Calculations on GaSe on MoSTe with r2SCAN+rVV10 with HSE06 band edges yield a CBM of GaSe relative to MoSTe of -0.0540 eV. Calculations on AgPt on amorphous SiO2 with r²SCAN (remark: a learned potential made the glass) yield a metal gate effective work function of 4.07 eV, a Φ_m,vac (separated metal slab) of 4.25 eV and a W_sep (unrelaxed) of 0.291 J m⁻². With r²SCAN, we obtain for CoCr on top of a-HfSiO₄ (remark: a learned potential made the glass; this method failed a lab check: effective work function on HfO₂) a metal gate effective work function of 4.28 eV. Calculations on the Fm3̄m Ir(110)/P3̄m1 SrMg₂Sb₂(101̄1) interface, lattice match 2 with r2SCAN+rVV10 (remark: this method failed a lab check: work of separation) yield a work of interfacial separation of 2.78 J m⁻². With r2SCAN+rVV10, we obtain for the Fm3̄m Ag(111)/P2₁ HfZrO₄(102) [ferroelectric hafnia (210)] interface a minimum interfacial distance of 2.40 Å and an interface dipole potential step ΔV of 0.425 eV. With r2SCAN+rVV10, we obtain for P-4m2 AlGaAs2(112) [zincblende (110)] on Pna21 BiInO3(100) a work of interfacial separation of 1.59 J m⁻², a minimum interfacial distance of 1.76 Å and an interface dipole potential step ΔV of 0.160 eV. Calculations on the P3̄m1 PdTe₂(0001)/P6₃22 BaAl₂O₄(0001) interface with r2SCAN+rVV10 yield a minimum interfacial distance of 2.92 Å and an interface dipole potential step ΔV of -0.182 eV. With r2SCAN+rVV10 with HSE06 band edges, we obtain for Pm3̄m CsCl(110)/P6₃/mmc WS₂(0001) a VBM of CsCl relative to WS₂ of -1.34 eV and a CBM of CsCl relative to WS₂ of 3.74 eV.